Compound; Symmetry; System; Method; Remark; Result; observed
ZrZn3 intermetallic; No. 221; -; DFT-PBE; -; "C44 70.03 GPa; VRH Poisson's ratio 0.294; longitudinal wave speed cL in a polycrystal 4.708 km/s; vt (polycrystal) 2.544 km/s; elastic Debye temperature θD 329.5 K"; -
Zr5Al2C3 (zirconium aluminum carbide); No. 166; -; SevenNet-l3i5 (machine-learned potential); -; C44 75.01 GPa; -
Mn; No. 225; -; DFT-PBEsol; -; C44 189.9 GPa; -
Sc5Y2N7 (scandium yttrium nitride); No. 166; -; PET-MAD-S 1.6 (machine-learned potential); -; "C44 149.3 GPa; VRH Poisson's ratio 0.170; longitudinal wave speed cL in a polycrystal 8.732 km/s; vt (polycrystal) 5.505 km/s; elastic Debye temperature θD 783.1 K"; -
In6P5As; No. 156; -; PET-MAD-S 1.6 (machine-learned potential); -; "C44 25.21 GPa; VRH Poisson's ratio 0.303; calculated Vickers hardness (empirical relation) 4.335 GPa; longitudinal wave speed cL in a polycrystal 4.570 km/s; vt (polycrystal) 2.430 km/s; elastic Debye temperature θD 272.4 K"; -
ordered Ga0.75Al0.25P0.75Sb0.25; No. 156; -; MACE-MPA-0 (machine-learned potential); -; "C44 32.28 GPa; VRH Poisson's ratio 0.285; calculated Vickers hardness (empirical relation) 5.184 GPa; longitudinal wave speed cL in a polycrystal 5.309 km/s; vt (polycrystal) 2.911 km/s; elastic Debye temperature θD 339.3 K"; -
ordered InTe0.5Se0.5; No. 160; -; PBE+D3(BJ); -; "C44 11.03 GPa; VRH Poisson's ratio 0.262"; -
Heusler LiAg2Sn; No. 225; -; BLYP; -; "C44 32.23 GPa; VRH Poisson's ratio 0.377"; -
LiPtInGa intermetallic; No. 216; -; DFT-PBEsol; -; "C44 45.98 GPa; VRH Poisson's ratio 0.381; longitudinal wave speed cL in a polycrystal 3.759 km/s; vt (polycrystal) 1.646 km/s; elastic Debye temperature θD 220.3 K"; -
Ag3BiSe3 (silver bismuth selenide); No. 161; -; PET-OMat-S+D3(BJ) (machine-learned potential); -; C44 17.09 GPa; -
Mn2CuCdSb2 (manganese copper cadmium antimonide); No. 160; -; PET-OMat-S (machine-learned potential); -; C44 6.58 GPa; -
Mg3Y2As4 (magnesium yttrium arsenide); No. 215; -; DFT-PBE; -; "C44 12.38 GPa; VRH Poisson's ratio 0.355; longitudinal wave speed cL in a polycrystal 4.460 km/s; vt (polycrystal) 2.117 km/s; elastic Debye temperature θD 229.8 K"; -
ordered HgSe0.2Te0.8; No. 160; -; PET-OMAD-S (machine-learned potential); -; "C44 9.70 GPa; VRH Poisson's ratio 0.377; longitudinal wave speed cL in a polycrystal 2.687 km/s; vt (polycrystal) 1.193 km/s; elastic Debye temperature θD 124.3 K"; -
Cd2InAlO5 (cadmium indium aluminum oxide); No. 194; -; MACE-MPA-0 (machine-learned potential); -; "C44 23.14 GPa; VRH Poisson's ratio 0.379; longitudinal wave speed cL in a polycrystal 5.350 km/s; vt (polycrystal) 2.358 km/s; elastic Debye temperature θD 331.8 K"; -
GaAlBN3; P3m1; -; PET-OMat-S (machine-learned potential); -; C44 104.1 GPa; -
zincblende CoN; -; -; DFT-PBEsol; -; "C44 68.51 GPa; isotropically averaged Drude plasma energy 7.573 eV; bulk resistivity × MFP, directional mean 4.779 10⁻¹⁶ Ω m²; VRH Poisson's ratio 0.408; longitudinal wave speed cL in a polycrystal 7.331 km/s; vt (polycrystal) 2.888 km/s"; -
ordered Hg0.5Zn0.5Te; No. 160; -; DFT-PBEsol; -; "C44 16.14 GPa; VRH Poisson's ratio 0.326; longitudinal wave speed cL in a polycrystal 3.143 km/s; vt (polycrystal) 1.596 km/s; elastic Debye temperature θD 169.3 K"; -
Ru; No. 225; -; DFT-r2SCAN; -; "C44 254.6 GPa; VRH Poisson's ratio 0.258; longitudinal wave speed cL in a polycrystal 6.910 km/s; vt (polycrystal) 3.945 km/s; elastic Debye temperature θD 546.5 K"; "Ru (A3, P63/mmc): Debye temperature 580 K; Ru (P63/mmc): longitudinal speed of sound 6728 m/s (polycrystal, 293 K); Ru (hcp, P63/mmc): Poisson's ratio 0.25 (298 K, annealed), transverse speed of sound 3740 m/s"
Mn3FeNi12 intermetallic; No. 123; -; MEAM (force field); -; C44 96.90 GPa; -
Ba2NbSnO6 (barium niobium tin oxide); No. 123; -; MACE-MPA-0 (machine-learned potential); -; "C44 70.06 GPa; VRH Poisson's ratio 0.221; longitudinal wave speed cL in a polycrystal 5.634 km/s; vt (polycrystal) 3.374 km/s; elastic Debye temperature θD 452.9 K"; -
PbSi3C4; No. 156; -; PET-OMat-S (machine-learned potential); -; C44 99.88 GPa; -
WGeSi; No. 107; -; PET-OMat-S (machine-learned potential); -; C44 143.1 GPa; -
CaSnO2S; No. 123; constrained to the CaTiO2S lattice; MACE-MPA-0 (machine-learned potential); -; "C44 33.66 GPa; VRH Poisson's ratio 0.336; longitudinal wave speed cL in a polycrystal 7.695 km/s; vt (polycrystal) 3.827 km/s; elastic Debye temperature θD 520.4 K"; -
Li2VNbO6 (lithium vanadium niobium oxide); No. 146; -; PET-OMAD-S (machine-learned potential); -; "C44 37.90 GPa; VRH Poisson's ratio 0.293; longitudinal wave speed cL in a polycrystal 6.424 km/s; vt (polycrystal) 3.476 km/s; elastic Debye temperature θD 537.4 K"; -
Cs3CdCl5 (cesium cadmium chloride); No. 140; -; SevenNet-l3i5+D3(BJ) (machine-learned potential); -; "C44 9.17 GPa; VRH Poisson's ratio 0.273; longitudinal wave speed cL in a polycrystal 2.448 km/s; vt (polycrystal) 1.369 km/s; elastic Debye temperature θD 137.8 K"; -
PtSn2; Fm-3m; on the lattice of PtGa2; DFT-PBEsol; -; "C44 22.33 GPa; VRH Poisson's ratio 0.458; longitudinal wave speed cL in a polycrystal 5.294 km/s; vt (polycrystal) 1.467 km/s; elastic Debye temperature θD 192.2 K"; -
Y2NiSi3 (yttrium nickel silicide); No. 187; -; PET-OMat-S (machine-learned potential); -; "C44 61.00 GPa; VRH Poisson's ratio 0.295; longitudinal wave speed cL in a polycrystal 5.647 km/s; vt (polycrystal) 3.043 km/s; elastic Debye temperature θD 382.4 K"; -
wurtzite InSb; -; -; DFT-PBEsol; doubtful; "C44 16.49 GPa; VRH Poisson's ratio 0.309; calculated Vickers hardness (empirical relation) 2.916 GPa; longitudinal wave speed cL in a polycrystal 3.489 km/s; vt (polycrystal) 1.835 km/s; elastic Debye temperature θD 188.1 K"; "InSb (F-43m): longitudinal speed of sound 3.66 km/s (298 K), transverse speed of sound 1.91 km/s (293 K), Debye temperature 202 K; InSb (sphalerite, F-43m): Poisson's ratio 0.27, Knoop hardness 2.2 GPa (25 g load)"
body-centered tetragonal In; -; -; DFT-PBE; -; C44 9.42 GPa; C44 6.55 GPa (single crystal, 293 K)
ScSi2NbO8; No. 119; -; MACE-MPA-0+D3(BJ) (machine-learned potential); -; "C44 83.44 GPa; VRH Poisson's ratio 0.311; longitudinal wave speed cL in a polycrystal 8.902 km/s; vt (polycrystal) 4.662 km/s; elastic Debye temperature θD 705.5 K"; -
ordered InSe0.75S0.25; No. 156; -; PET-OMat-S+D3(BJ) (machine-learned potential); -; C44 7.21 GPa; -
ordered Zn2Ge0.5Si0.5O4; No. 82; -; MACE-MPA-0 (machine-learned potential); -; "C44 60.49 GPa; VRH Poisson's ratio 0.350; longitudinal wave speed cL in a polycrystal 6.109 km/s; vt (polycrystal) 2.937 km/s; elastic Debye temperature θD 426.5 K"; -